Simulation summary

Formula  Symmetry  Functional  Formation energy per atom [eV atom⁻¹]  experiment
zinc silicate  Cmmm, no. 65  DFT-PBEsol  -1.91  Zn2SiO4 (willemite, R-3): formation enthalpy = -391.9 kcal/mol (298 K)
ZnHgCd<sub>2</sub>Se<sub>4</sub>  Cm, no. 8  PET-OMat-S (machine-learned potential)  -0.52  -